Computed values

- near-interface Ge dangling-bond defect in Al2O3/Ge(001) (three Ge neighbors) after substitution of N for the undercoordinated atom, 0.3 Å beneath the top (001) surface of Ge in contact with Al2O3, interface 1: HISS (remark: one site in one model; the same calculation in HSE06 missed its lab check) thermodynamic charge-state transition energy (0/-1) from the top of the germanium valence band 0.91 eV
- trivalent germanium bonded to three other Ge atoms near the Ge(001)/GeO2 interface (nitrided GeO2), 0.9 Å deep in Ge, measured from interface 1: TASK (remark: one site in one model; one charge is only metastable; the same calculation in HSE06 failed its lab check on Si and SiC) thermodynamic charge-state transition energy (0/-1) from the top of the germanium valence band -0.08 eV